[r2SCAN] cubic InPd3 in Pm-3m, No. 221: a-axis lattice constant = 4.006 angstrom, calculated density = 11.21 g/cc, mean nearest-neighbor separation = 2.832 angstrom
[evGW@r2SCAN] cubic Tl2MoNaF6 in Fm-3m, No. 225, biaxially strained by +1% in the (111) plane: calculated band gap = 4.48 eV
[GFN1-xTB (tight binding)] hexagonal TiS (titanium monosulfide) in P-6m2, No. 187: DOS within ~0.2 eV of EF = 2.123 states/eV per atom, avg. Fermi velocity vF = 0.600 10⁵ m/s
[rMS-RPBEl] trigonal YKS2 in P-3m1, No. 164: formation energy per atom = -1.87 eV atom⁻¹
[optB88-vdW] orthorhombic TaSc2Mg in Cmmm, No. 65: DOS within ~0.2 eV of EF = 1.151 states/eV per atom, avg. Fermi velocity vF = 2.408 10⁵ m/s
[r2SCAN] trigonal Cu2YP2 in P-3m1, No. 164: bulk resistivity × MFP, c direction = 12.44 10⁻¹⁶ Ω m²
[PBEsol] trigonal Cd2Au2Ba3As4 in P-3m1, No. 164, lattice parameters set to Ba3Au2Zn2As4 values: lowest zone-center optical phonon frequency (negative if imaginary) = 33.05 cm^-1
[rVV10] trigonal InNbHfC in P-3m1, No. 164: mean atomic volume = 17.1 Å3/atom